Computed values

C vacancy with added 3 H near the interface of nitrided SiO2 on the polar faces of 4H-SiC, 3.8 Å into the 4H-SiC from interface 1, the Si face, (0001), of 4H-SiC against nitrided SiO2
functional: r²SCAN
remark: one site in one model; not checked against measurements
binding energy against dissociation into 3 free H atoms (positive = bound), with charge +2 conserved: 5.30 eV
binding energy against dissociation into 3 free H atoms (positive = bound), with charge +1 conserved: 7.60 eV
binding energy against dissociation into 3 free H atoms (positive = bound), with charge 0 conserved: 7.26 eV
binding energy against dissociation into 3 free H atoms (positive = bound), with charge -1 conserved: 7.25 eV
binding energy (positive if bound) relative to 3 free H atoms (Fermi level at the VBM of 4H-SiC): 6.57 eV
binding energy (positive if bound) relative to 3 free H atoms (Fermi level at mid-gap of 4H-SiC): 7.60 eV

a free-standing (111) film of 2 cation layers cut from non-polar orthorhombic (Pbcn) HfO2, indexed on a 4.9 × 5.7 × 5.2 Å cell, bare
functional: one-shot HSE06 on r2SCAN+rVV10 orbitals and geometries
remark: not checked against measurements; it may have no barrier to the lower form; only metastable
surface energy σ (mean of both faces): 1.33 J/m2
E_rel (reference: bulk monoclinic P21/c): 1066.5 meV per cation

polar orthorhombic HfO2(111) thin film (space group Pca2_1) with gold (111) top and bottom electrodes shorted together, 6 cation planes thick, fcc Au strained to fit the film, abrupt single-domain model, polarization counted from cubic fluorite
functional: TASK on r2SCAN+rVV10 geometries
remark: not checked against measurements; the electrode is strained by up to 7.7%; an electrode reconstructed
out-of-plane electric field in the film (negative when opposite to the polarization): -4.6 MV/cm

amorphous In-Zn oxide (In:Zn = 5:1), O atom (neighbours In at 2.07 Å (which has 5 O), In at 2.07 Å (6 O), In at 2.26 Å (6 O), In at 2.48 Å (6 O); 2.74 Å from the defect) at an O vacancy (charge +2; the missing O was bonded to 1 In and 2 Zn; nearest metals In at 2.2 Å, Zn at 2.3 Å, Zn at 2.5 Å, In at 3.2 Å and In at 3.7 Å)
functional: LAK on r2SCAN geometries
remark: such values missed their lab check; a learned potential made the glass
¹⁷O C_Q: 3.22 MHz
EFG tensor asymmetry: 0.60

gaseous MoCl(NCMe), name: (acetonitrile)chloromolybdenum
functional: ωB97M-V//ωB97X-D3(BJ)
remark: not checked against measurements
vertical detachment energy (VDE) of the structurally rearranged anion: 1.89 eV

AlH3(N(CH3)3) adsorbed on Al/Ir-terminated IrAl(110) precovered with 15.6 Ir per nm², 1.02 nm² cell
functional: rev-vdW-DF2
remark: this method missed its lab check on clean surfaces; a bond is so stretched that an adsorbate may be little more than its pieces; an adsorbed state may be short-lived; it may split as it lands
binding energy to the surface (negative if bound): -4.03 eV

uncovered (110) face of tungsten, C atom (bonded to 2 H and C, and to 3 W of the surface) of intact adsorbed C2H4, coverage 0.88 per nm²
functional: r2SCAN on r2SCAN+rVV10 geometries
ground-state partial charge on C from Bader analysis: -0.55 e
Bader charge on C in the core-hole state, including the charge of the hole: -1.24 e
ΔN_Bader of the adsorbate (core-hole state minus ground state, overestimates charge transfer): 0.70

gaseous ZrClI, name: chloroiodozirconium
functional: binary-encounter-Bethe (BEB) theory on G0W0 levels//ωB97X-D3(BJ)
remark: not checked against measurements
total cross section for ionization by electron impact at 50 eV: 14.6 Å²
total cross section for ionization by electron impact at 70 eV: 14.5 Å²
total cross section for ionization by electron impact at 100 eV: 13.4 Å²
total cross section for ionization by electron impact at 200 eV: 9.95 Å²
total cross section for ionization by electron impact at 500 eV: 5.56 Å²
total cross section for ionization by electron impact at 1000 eV: 3.30 Å²

reaction Cu(hfac)2(g) + 7/3 Al(C2H5)3(g) → CuAl2(s) + 1/3 Al(C2H5)2(hfac)(g) + CF2CCHCCF(g) + 19/3 C2H4(g) + 10/3 CO(g) + 7 HF(g), hfac: hexafluoroacetylacetonate
functional: rev-vdW-DF2
remark: this method missed its lab check, putting depositions too far uphill
electronic energy of reaction: 8.98 eV
Gibbs reaction energy at 200 °C, all gases at 1 bar each: -2.54 eV
Gibbs reaction energy at 300 °C, all gases at 1 bar each: -4.74 eV
Gibbs reaction energy at 400 °C, all gases at 1 bar each: -6.92 eV

CH3CHI adsorbed on Ru(0001) precovered with p-cymene at 0.6 molecules per nm², 1.59 nm² cell, cymene: p-cymene
functional: RPBE//rev-vdW-DF2
remark: the same calculation in rev-vdW-DF2 missed its lab check on clean surfaces
formation energy (gas-phase references: CH4, HI, H2): 3.36 eV

reaction Si2Cl6* → 2 SiCl3* on Si-terminated C54-TiSi2(111) precovered with 3.3 (Cp) per nm², 1.82 nm² cell
functional: RPBE//rev-vdW-DF2
remark: only an estimate, as no saddle converged; the reactant is unbound in this method, so this means little
intrinsic activation energy of the surface step, from the adsorbed reactant: 2.47 eV

single Sb adatom at a square-microfacet (A-type) step on the Hf(0001) surface
functional: r2SCAN+rVV10
remark: this method missed its lab check on barriers; the slab's magnetism may be an artefact
energy barrier for an adatom at the upper step edge to hop down to the lower terrace: 0.869 eV

amorphous In2O3 (a-In2O3), O atom (neighbours In at 2.07 Å (which has 5 O), In at 2.19 Å (5 O), In at 2.24 Å (5 O), In at 2.46 Å (6 O); 2.88 Å from the defect) at an O vacancy holding one H (charge +1; as H on metal; the missing O was bonded to 4 In; nearest metals In at 2.2 Å, In at 2.3 Å, In at 2.3 Å, In at 2.6 Å and In at 3.9 Å)
functional: LAK ΔSCF on r2SCAN geometries
remark: not checked against measurements; a learned potential made the glass; without the cell's charged background, about 0.2 eV higher per unit of positive charge
O 1s core-level binding energy shift relative to the O average in the defect-free film: 0.33 eV

(-111)-oriented monoclinic ZrO2 with a bare surface, band of the C-H stretch of CH3 bonded to N (the lower in wavenumber of 2 such; one mode per cell) at the reacting site after the step SiMe3(NMe2) → SiMe3* + NMe2*, 1.3 nm² cell
functional: rev-vdW-DF2
remark: not checked against measurements; the product may have lower forms
surface-normal component of the infrared intensity per cell: 9.9 km/mol

hydroxylated hexagonal La2O3(0001) with a surface OH concentration of 10.0 × 10¹⁴ cm⁻², reaction O-H* + O-AlMe(OiPr)* → (O)2Al(OiPr)* + CH4 (later ligand exchange; following O-H* + AlMe2(OiPr) → O-AlMe(OiPr)* + CH4; the grafted Al is bonded to one O and one OH of the surface), 1.20 nm² cell
functional: transition-state theory on HSE06-D3(BJ)//r2SCAN+rVV10
remark: r2SCAN+rVV10 missed its lab check on barriers; may be largely strain
log k (base 10, s⁻¹), 100 °C: -6.0
log k (base 10, s⁻¹), 200 °C: -2.0
log k (base 10, s⁻¹), 300 °C: 0.6
log k (base 10, s⁻¹), 400 °C: 2.4

amorphous In-Ga-Zn oxide (In:Ga:Zn = 1:3:6), O atom (bonded to 1 In, 1 Ga and 2 Zn; 2.79 Å from the defect) at interstitial H (charge -1; as H on metal; nearest metals Zn at 1.7 Å, Zn at 1.9 Å, Zn at 2.0 Å, Zn at 3.1 Å and Zn at 3.4 Å)
functional: r²SCAN
remark: not checked against measurements; a learned potential made the glass; usually not the lowest form at this charge; includes a lasting rearrangement of the glass; without the cell's charged background, about 0.2 eV higher per unit of positive charge; with the core hole its sign may differ
initial-state contribution to the O 1s binding energy shift from the average over O atoms in the defect-free film: 0.01 eV
initial-state oxygen 1s core-electron binding energy minus that of the same atom without the defect: -0.15 eV

N replacing O, plus added H, near the interface of an amorphous Al2O3 layer on amorphous In3GaZn2O8, 6.9 Å into the amorphous In3GaZn2O8 from interface 1
functional: HSE06
remark: one site in one model; shallow levels aren't counted; includes a wider rearrangement of the stack; a more oxidized form may be more stable; its depth differs with its charge
stable charge state at the VBM of amorphous In3GaZn2O8: 6 e
thermodynamically stable charge state for EF at the a-In3GaZn2O8 CBM: 0.00 e

amorphous InGaZnO4 (a-InGaZnO4), O vacancy holding one H (charge 0; as H on metal; the missing O was bonded to 3 In and 1 Zn; nearest metals Zn at 1.8 Å, In at 1.9 Å, In at 2.3 Å, In at 2.3 Å and Ga at 3.5 Å)
functional: r²SCAN
remark: not checked against measurements; a learned potential made the glass; it may ionize in a larger cell; this form is never the stable one in HSE06
standard deviation σ of the entire In, Ga and H hyperfine pattern in ESR: 414.0 mT
standard deviation of the full EPR spectrum due to In, Ga and H hyperfine splittings excluding the largest-contributing nucleus: 45.3 mT
spin PR (fraction of the ~170-atom supercell): 0.050

amorphous Ga-Zn oxide (Ga:Zn = 1:5), metal atom (of those within 4 Å) whose 1s level changes most at an O vacancy (charge +2)
functional: LAK on r2SCAN geometries
remark: such values missed their lab check; a learned potential made the glass; some sites include a lasting rearrangement of the glass
zinc-67 quadrupolar coupling magnitude C_Q averaged across 25 sites where the atom is zinc: 49.2 MHz
smallest magnitude of C_Q = e²qQ/h for ⁶⁷Zn among 25 sites where the species is Zn: 17.1 MHz
maximum absolute nuclear quadrupole coupling constant C_Q of zinc-67 among 25 sites where that atom is zinc: 61.8 MHz
SD (1σ) of abs(C_Q) for ⁶⁷Zn over 25 Zn sites: 10.6 MHz
average absolute quadrupolar coupling constant C_Q of Zn-67, 18 sites bonded to 3 O: 52.9 MHz
average absolute quadrupolar coupling constant C_Q of Zn-67, 5 sites bonded to 4 O: 31.0 MHz

Zn2SnO4 (P4122) with Ta replacing 12.5% of the Sn atoms, i.e. 1.5×10²¹ Ta atoms per cm³, periodic array of neutral dopants, at the undoped r2SCAN lattice, no spin-orbit coupling
functional: HSE06 on r2SCAN geometries
remark: this method missed its lab check
electron optical mass parallel to c for the rigid-band host at equal carrier concentration: 0.449 m₀
Drude effective mass transverse to the c axis of the dopant-free host with the same number of electrons in rigid bands: 0.457 m₀

amorphous In-Zn-O with In:Zn = 1:2, Zn atom (bonded to 4 O at 1.94 to 1.97 Å), defect-free, quenched sample 3
functional: HSE06 on r2SCAN geometries
remark: such values missed their lab check; a learned potential made the glass
⁶⁷Zn NMR quadrupolar coupling parameter C_Q: 9.2 MHz

TaN (tantalum mononitride) (P-6m2), one I atom captured by the N monovacancy, I next to 6 Ta and 8 N, including the vacancy's formation, I taken from HI with release of H2, removed N referred to the pure element
functional: r2SCAN+rVV10 on rescaled r2SCAN geometries
remark: not checked against measurements; the small cell strains the trapped impurity, raising its energy
solution energy E_sol excluding zero-point energy: 12.84 eV
energy of solution corrected for zero-point vibrations using r2SCAN frequencies: 12.88 eV

gaseous V(OOH)Cl3
functional: ωB97M-V//ωB97X-D3(BJ)
lowest-energy spin multiplicity: 2

α-cristobalite SiO2(101) surface with 4.9 single silanol groups per nm², band of the Si-O stretch of OH bonded to Hf and Si (one mode per cell) at the reacting site after the step O-H* + HfBr4 → O-HfBr3* + HBr, 1.6 nm² cell
functional: GGA-PBEsol
remark: not checked against measurements; the product may have lower forms; less sure, as it couples to atoms that were held; rough, from few k-points
IR band intensity per simulation cell (sum over both field directions parallel to the surface): 420 km/mol